Calculated properties

| Crystal | Symmetry | Functional | Degree of spin polarisation of a current flowing in the best direction [%] | Maximal altermagnetic spin-splitting energy [eV] | Mean altermagnetic spin-splitting energy ⟨ΔE⟩ [eV] | Energy of the lowest non-altermagnetic order relative to the lowest altermagnetic order [meV per magnetic atom] |
|---|---|---|---|---|---|---|
| rhombohedral AgCoCl3 | R32 | r²SCAN+rVV10 | 0.0 | 0.00 | 0.000 | -9.2 |